First-principles data

compound; space group; case; functional; ω at 50% κph accumulation [cm⁻¹]; ω at 90% κph accumulation [cm⁻¹]
Ba4O3F2; C2/m; temperature: 300 K; r2SCAN meta-GGA; 40; 129
Ba2CoF6; P-1; temperature: 300 K; r2SCAN+U; 44; 260
Mg2TeO5; C2/c; at 300 K; r2SCAN meta-GGA; 82; 219
ScSnNbO6; P42nm; temperature: 600 K; r2SCAN meta-GGA; 81; 222
AlH3; Pnnm; temperature: 300 K; r2SCAN meta-GGA; 97; 216
Sr4CrTaO8; Cmmm; temperature: 600 K; r2SCAN+U; 66; 394
Mg4Te3S; Pmn21; temperature: 300 K; r2SCAN+rVV10; 33; 65
BaCa2F6; C2/m; temperature: 300 K; r2SCAN meta-GGA; 40; 232